{"compound": "dissociative electron ionisation of an isolated FeCl(CO) molecule into Fe(CO)⁺, atomic chlorine and 2 outgoing electrons", "method": "ωB97M-V//ωB97X-D3(BJ)", "remark": "not checked against measurements", "reaction threshold energy from thermochemistry at 0 K [eV]": 11.28}
{"compound": "the aqueous cleavage of the Si-Si bond of Si(OH)3-SiH3 (a cluster model of silicon) by NH3", "system": "3 further explicit waters, etchant at 1 mol/L, associative path", "method": "DLPNO-CCSD(T)/CBS//B3LYP-D4 plus ωB97M-V/SMD solvation", "remark": "this method missed its lab check", "free energy of the pre-reaction complex with respect to the isolated reactants at 25 °C [kJ/mol]": 13.3, "Gibbs energy of activation Δ‡G for TS1 measured from the isolated reactants (formation of the Si-N bond, 25 °C) [kJ/mol]": 53.3, "Gibbs energy change from the separated reactants to the first intermediate (adduct) at 25 °C [kJ/mol]": 49.3, "free energy of the Si–Si cleavage transition state TS2 at 25 °C relative to the reactants at infinite separation [kJ/mol]": 107.5, "relative free energy of the bond-cleaved second intermediate bearing a new group on its center (25 °C, sum of isolated reactants set to zero) [kJ/mol]": 85.3, "Gibbs energy ΔG of transition state 3 (hydrogen transfer step) with respect to infinitely separated reactants at 25 °C [kJ/mol]": 87.7}
{"compound": "an isolated pair of neutral Co and Ru atoms", "system": "lowest electronic state found, relative to the separate atoms", "method": "scalar-relativistic CCSD(T)", "remark": "not checked against measurements; less sure, as one determinant describes the pair poorly", "interatomic potential energy U(r) at r = 0.9 Å [eV]": 177.4, "interatomic potential energy U(r) at r = 1 Å [eV]": 105.1, "interatomic potential energy U(r) at r = 1.4 Å [eV]": 11.45, "interatomic potential energy U(r) at r = 1.6 Å [eV]": 2.635, "interatomic potential energy U(r) at r = 1.8 Å [eV]": -0.820, "interatomic potential energy U(r) at r = 2 Å [eV]": -1.943}
{"compound": "model SiOCH: methylated a-SiO2, 2.8 Si-CH3 nm⁻², 1.4 OH nm⁻²", "system": "reaction [C4H11NSi]H* + RuO4 → [C4H11NSi]ORuO2(OH)* at a full inhibitor layer of bis(dimethylamino)dimethylsilane (bound by SiMe2(NMe2)2 + H* → SiC4H12N* + C2H7N; 0.7 per nm²), slab cell with a surface area of 1.45 nm²", "method": "optB88-vdW//r²SCAN+rVV10", "remark": "not checked against measurements; one patch of a glass that a learned potential made; the slab may have a lower form", "ΔE_TS (vs. separated reactants) [eV]": -0.28, "reaction barrier from the adsorbed state [eV]": 0.33, "energy of the adsorbed products relative to the separated reactants [eV]": -1.32}